Simulation summary

B3-type GaN with cation-site occupancies of 8.33% Mg and 8.33% Hf, fully relaxed, single Ga40Mg4Hf4N48 SQS by HSE06 on r2SCAN+rVV10 geometries (remark: not checked against measurements) -> highest filled level relative to the wurtzite phase's (aligned at the anions) 0.05 eV, lowest empty level relative to the wurtzite phase's (aligned at the anions) -0.16 eV
reaction MoO2F2(g) + 1/4 (CH3)3CNH2(g) → Mo(s) + CO2(g) + 1/4 NH3(g) + 2 HF(g) by ωB97M(2) with measured sublimation enthalpies (remark: the same calculation in ωB97M-V missed its lab check) -> reaction enthalpy at 298 K 0.82 eV
Al2 Pt1 [Fm-3m, No. 225], exactly stoichiometric by r2SCAN + transition-state theory with r2SCAN vibrations (remark: this method missed its lab check on diffusion in compounds; a lower path may exist) -> Arrhenius activation energy at 300 °C of the net-transport (not tracer) diffusivity of whole formula units 3.08 eV, log10 of the net-transport (not tracer) diffusivity of whole formula units in cm²/s at 100 °C -42.8, log10 of the net-transport (not tracer) diffusivity of whole formula units in cm²/s at 300 °C -28.2, log10 of the net-transport (not tracer) diffusivity of whole formula units in cm²/s at 400 °C -24.2, prefactor of the net-transport (not tracer) diffusivity of whole formula units 0.07 cm²/s, activation volume of the net-transport (not tracer) diffusivity of whole formula units -0.23 atomic volumes
tetragonal (P42/nmc) Hf0.5Zr0.5O2, clamped to the polar phase's (001) plane at 0% biaxial strain, in its own lowest orientation, one quasi-random Hf16Zr16O64 cell by LDA (remark: the same calculation in r2SCAN+rVV10 missed its lab check) -> mean static permittivity (at fixed strain) 53.5, static permittivity normal to the film (at fixed strain, with its fourfold axis in the film's plane) 71.7, lowest principal static permittivity (at fixed strain) 18.6, middle principal static permittivity (at fixed strain) 70.0, highest principal static permittivity (at fixed strain) 71.9
aqueous-phase Si–Cl scission of SiH3-Cl by HF, associative pathway, 3 additional explicit waters, etchant concentration 1 mol/L by ωB97M-V/C-PCM//B3LYP-D4 (remark: this method missed its lab check; rough, as its top isn't a saddle) -> Gibbs energy barrier at 25 °C (largest rise from the reactants or any minimum reached first) 32.5 kJ/mol, log10 of the Eyring rate per bond in s⁻¹ (25 °C, 1 mol/L of etchant) 7.1
P substituting for one Ni atom at a depth of 0.3 Å in Ni/Si-terminated NiSi(111), lattice constants ordered b < a < c, phosphorus displaced from the site upon relaxation by RPBE on rescaled rev-vdW-DF2 geometries (remark: the same calculation in rev-vdW-DF2 missed its lab check on pure metals) -> substitution energy (P taken from gaseous PH3 minus 3/2 H2, Ni returned to ferromagnetic solid Ni) 0.49 eV, segregation energy (from the like site 4.0 Å deep, negative if this site is favored) -2.16 eV
H-terminated Si0.5Ge0.5(100)-(2×1) (one H per dimer atom), C atom (in C2H5O2; bonded to 3 H and C) of reacted acetic acid (turned into C2H5O2 (with H from the slab, on Si)), at a coverage of 0.82/nm² by r2SCAN ΔSCF on r2SCAN+rVV10 geometries (remark: not checked against measurements; one random arrangement of the alloy; other products may be lower) -> core-level C 1s binding-energy shift (relative to C bonded to 3 H and C in gaseous AcOH) -1.64 eV, initial-state part of the C 1s shift (relative to C bonded to 3 H and C in gaseous AcOH) -0.15 eV, final-state (screening) part of the C 1s shift (relative to C bonded to 3 H and C in gaseous AcOH) -1.49 eV
defective SrTiO3 in the perovskite structure with 1 Sr vacancy and 2 Ti-site Ta per 4 f.u., most favorable arrangement found, C2 symmetry, no external stress by r2SCAN+rVV10 (remark: not checked against measurements; its symmetry isn't settled) -> largest displacement of O from its ideal site 0.20 Å
amorphous InGaZnO4, O atom (bonded to 2 In and 1 Ga; 3.76 Å from the defect) at an O vacancy (charge +2; the missing O was bonded to 2 In and 2 Zn; nearest metals Zn at 2.2 Å, In at 2.4 Å, In at 2.4 Å, Ga at 3.0 Å and Zn at 3.5 Å) by r²SCAN (remark: such values missed their lab check; a learned potential made the glass; includes a lasting rearrangement of the glass) -> quadrupole coupling C_Q of ¹⁷O 4.78 MHz, field-gradient asymmetry η 0.43
diamond cubic Si, substitutional aluminum adjacent to substitutional platinum, charge 0, spin 1/2, about C1 symmetry, nucleus: Si with 3 Si at 2.34 to 2.36 Å and 1 Pt at 2.35 Å, with the most spin by PBEsol on HSE06 geometries -> net spin on the atom (in its Voronoi cell) 0.155 electrons
gaseous IrI3, name: iridium triiodide by PBE0-D3(BJ)//ωB97X-D3(BJ) (remark: not checked against measurements; includes a large, rough spin-orbit shift; a ground state's spin is unsure) -> vertical ionization energy 8.12 eV
clean (001) face of TiSi2 in the C54 structure, surface Ti atom (bonded to 7 Si, and to F of the adsorbate; 0.1 Å above the adsorbate-free surface's top heavy atom; one of 3 alike) beside reacted WF6 (split into F4W (on Si and Ti), F (on Si and Ti) and F (on Ti)), at a coverage of 0.64/nm² by r2SCAN on r2SCAN+rVV10 geometries (remark: the thin slab distorts; the surface is metastable, as it has a lower form; other products may be lower) -> Bader charge of Ti (ground state) 1.48 e, Bader charge of Ti (with the core hole, counting its charge) 1.07 e, range of the initial-state Ti 2p3/2 shifts over the like atoms (highest less lowest) 0.13 eV
gas-phase dissociation SnMe(NH2)3 → SnMe(NH2)2 + NH2 by ωB97M-V//ωB97X-D3(BJ) (remark: not checked against measurements) -> bond dissociation energy at 0 K 3.18 eV
zinc-blende BP [F-43m, No. 216], tin replacing boron, 1E20 defects/cc, defect charge +1, free-carrier scattering off by r2SCAN + T-matrix and Boltzmann transport (remark: this method missed its lab check on dopants that give free carriers) -> mean phonon-defect scattering rate from the force-constant change alone (1.5 THz) 0.032 ns⁻¹, mean phonon-defect scattering rate from the force-constant change alone (2 THz) 0.10 ns⁻¹, mean phonon-defect scattering rate from the force-constant change alone (3 THz) 0.58 ns⁻¹, mean phonon-defect scattering rate from the force-constant change alone (4 THz) 2.2 ns⁻¹, mean phonon-defect scattering rate from the force-constant change alone (6 THz) 33 ns⁻¹, mean phonon-defect scattering rate from the force-constant change alone (8 THz) 130 ns⁻¹
thermal atomic layer deposition of rhodium on Rh(111) from cyclopentadienylbis(ethylene)rhodium(I) with H2O2 as the co-reactant, doses: 10 Pa for 2 s then 100 Pa for 10 s, with 5 s purges by a mean-field microkinetic model on optB88-vdW//rev-vdW-DF2 (worse than guessing on published processes) (remark: this model missed its lab check; depends on steps whose barriers are unknown; the model has no sink for the precursor's carbon, so any that stays limits growth; no growth of Rh, with solid C favoured; that may be false, as this functional puts deposition too far uphill) -> net Rh growth per cycle (100 °C) 0.13 atoms/nm²
rutile SnO2, carbon replacing tin, neutral defect, carbon relaxed off-site into a vacancy–interstitial-like configuration, averaged over crystal directions by PBEsol (partly with r2SCAN force constants) + T-matrix and Boltzmann transport (remark: the same calculation in r2SCAN missed its lab check) -> lattice thermal conductivity at 300 K (1e17 defects/cm³) 38.3 W/(m K), lattice thermal conductivity at 300 K (1e18 defects/cm³) 37.8 W/(m K), lattice thermal conductivity at 300 K (1e19 defects/cm³) 33.8 W/(m K), lattice thermal conductivity at 300 K (1e20 defects/cm³) 20.1 W/(m K), lattice thermal conductivity at 300 K (1e21 defects/cm³) 7.52 W/(m K)
P21/c-HfO2, epitaxial constraint: polar phase (111), biaxial strain +1%, orientation chosen by lowest energy for this phase by GGA-PBEsol (remark: not checked against measurements) -> energy relative to the polar Pca21 film 18.1 meV per formula unit
one added water molecule (whole or as two hydroxyls) in amorphous In-Ga-Zn oxide (In:Ga:Zn = 5:1:3), mean over sites beside voids, Fermi level at the conduction band minimum, against water vapour by DD-PBE0 (remark: a learned potential made the glass; not checked against measurements, and a related check on crystals missed; without dispersion) -> formation energy (charge 0, as two hydroxyls) -1.06 eV, formation energy (charge 0, as a whole molecule) -0.15 eV
α-cristobalite SiO2(101) with 4.9 single Si-OH groups per nm², reaction O-SiH2(NEt2)* → O-SiH3* + EtN=CHMe (β-hydride elimination; following O-H* + SiH2(NEt2)2 → O-SiH2(NEt2)* + HNEt2; the grafted Si is bonded to one O of the surface), 1.63 nm² simulation cell by transition-state theory on rev-vdW-DF2//r2SCAN+rVV10 (remark: not checked against measurements; a lower path may exist) -> log10 of the rate constant of crossing the barrier in s⁻¹ (100 °C) -20.7, log10 of the rate constant of crossing the barrier in s⁻¹ (200 °C) -13.7, log10 of the rate constant of crossing the barrier in s⁻¹ (300 °C) -9.1, log10 of the rate constant of crossing the barrier in s⁻¹ (400 °C) -5.8
amorphous In-Ga-Zn oxide (In:Ga:Zn = 1:3:2), Ga atom (bonded to 4 O; 3.94 Å from the defect) at interstitial H (charge +1; as a hydroxyl; nearest metals Ga at 2.5 Å, Ga at 2.6 Å, In at 2.9 Å, In at 3.3 Å and Zn at 3.5 Å) by LAK on r2SCAN geometries (remark: such values missed their lab check; a learned potential made the glass) -> quadrupole coupling C_Q of ⁷¹Ga 10.4 MHz
the reaction SiH2Br2* → SiHBr2* + H* on Si-terminated Mo3Si(110) by optB88-vdW//rev-vdW-DF2 (remark: not checked against measurements) -> reaction energy (each species adsorbed separately) 0.05 eV
(0001)-oriented Ru with a (2×2) superstructure of hcp-bound O (one O per four surface Ru atoms), tricarbonyl(2,3-dimethylbutadiene)ruthenium adsorbed, 1.01 nm² periodic slab model by r2SCAN+rVV10 (remark: not checked against measurements) -> molecular adsorption energy (negative if bound) -3.73 eV
W (110), bare, MoCl5 adsorbed on a full inhibitor layer of 1-hexene (bound by BuCHCH2 → C6H11* + ½ H2; 3.4 per nm²), less one molecule per cell,, cell footprint 1.48 nm², gas pressure set to 10 Pa by transition-state theory on r2SCAN+rVV10 (remark: not checked against measurements; with estimated vibrations) -> log10 of the equilibrium fractional coverage by the intact molecule, ignoring reactions (400 °C) 0.0
ligand substitution reaction [Ru(NH3)2(H2O)4]³⁺ + NH3 → [Ru(NH3)3(H2O)3]³⁺ + H2O in water by ωB97M-V/C-PCM//B3LYP-D4 with no outer waters (remark: the same calculation in ωB97M-V/SMD missed its lab check) -> log10 of the binding constant at 25 °C 10.9
gas-phase dissociation TiCpMe2⁺ → TiMe2⁺ + Cp by ωB97M-V//ωB97X-D3(BJ) (remark: not checked against measurements; unsure, as CCSD(T) disagrees) -> dissociation energy at 0 K 3.99 eV
the reaction SiClF3* → SiF3* + Cl* on Si-terminated MnP-type RhSi(011) (axes b < a < c) by rev-vdW-DF2 (remark: not checked against measurements) -> reaction energy (each species adsorbed separately) -1.22 eV
a-HfSiO4, one triplet O2 molecule, at one cell's bottleneck, in a ring of 2 Hf, 6 Si and 8 O atoms, centred 1.45 Å from the nearest atom of the undisturbed glass, closest contact O to O 2.42 Å, at the transition state by r2SCAN+rVV10 (remark: a learned potential made the glass; bonds of the glass change; the search can miss sites where the gas takes an electron or reacts) -> Bader charge of the molecule -0.04 e, share of the free molecule's spin that stays on it 0.98, bond length in the molecule 1.228 Å, largest displacement of an atom of the glass 1.23 Å, strain energy of the glass 0.50 eV, strain energy that stays once the gas is removed 0.26 eV
non-crystalline In-Ga oxide of metal composition In:Ga = 1:1, O atom (bonded to 1 In and 2 Ga; 3.08 Å from the defect) at an O vacancy (charge 0; the missing O was bonded to 2 In and 1 Ga; nearest metals In at 1.6 Å, In at 1.8 Å, Ga at 2.2 Å, Ga at 3.6 Å and Ga at 3.7 Å) by LAK on r2SCAN geometries (remark: such values missed their lab check; a learned potential made the glass) -> quadrupole coupling C_Q of ¹⁷O 5.97 MHz
the aqueous cleavage of the Si-C bond of Si(OH)3-CH3 (a cluster model of a low-k organosilicate) by OH⁻ with N(CH3)4⁺, 3 further explicit waters, etchant at 1 mol/L, its parts already together, associative path by LC-ωPBE-D3(BJ)/SMD//B3LYP-D4 (remark: this method missed its lab check) -> Gibbs energy of the reactant complex relative to the separated reactants (25 °C) -3.7 kJ/mol, Gibbs energy of the first transition state relative to the separated reactants (Si-O forms, 25 °C) 54.0 kJ/mol, Gibbs energy of the intermediate relative to the separated reactants (adduct, 25 °C) 31.6 kJ/mol, Gibbs energy of the second transition state relative to the separated reactants (Si-C breaks and H transfer, 25 °C) 134.4 kJ/mol, Gibbs energy of the product complex relative to the separated reactants (25 °C) -94.1 kJ/mol
a-Si3N4 slab terminated by NH2 (4.3 nm⁻²) and NH (4.3 nm⁻²), reaction N-H* + Mo(NtBu)2(NMe2)2 → N-Mo(NtBu)2(NMe2)* + HNMe2 (Mo(NtBu)2(NMe2)2 = bis(tert-butylimido)bis(dimethylamido)molybdenum) at a full inhibitor layer of acetylacetone (enol) (bound by Hacac + NH2* → C5H7O2* + NH3; 3.4 per nm²), less one molecule per cell,, 1.16 nm² periodic slab model by ωB97M-V//r2SCAN+rVV10 (remark: not checked against measurements; its edge-sharing tetrahedra may be unusually reactive; one patch of a glass that a learned potential made; the slab has a lower form) -> reaction energy (from the separated reactants to the adsorbed products) 1.57 eV, reaction energy (from the separated reactants to the separated products) 1.20 eV
Al1 Ni1 [Pm-3m, No. 221], vacancy-mediated molybdenum diffusion, substituting for Al, as a complex with a vacant Al site by r²SCAN (remark: this method missed its lab check) -> activation energy of diffusion at a fixed vacancy concentration 1.91 eV
the gas-phase reaction CH3CH2SH + cyclo[NHSiH2NHSiH2] → CH3CH2SSiH2NHSiH2NH2, second reactant: a molecular model of a silazane ring of two Si; surface modeled: silicon nitride by PBE0-D3(BJ)//ωB97X-D3(BJ) (remark: not checked against measurements; a structure keeps a stray imaginary mode) -> reaction enthalpy at 298 K -98.5 kJ/mol